Calculated properties

Zr3CuAl3Ge2 (P-62m) by HSE06 hybrid DFT => calculated E<sub>gap</sub> 0.0 eV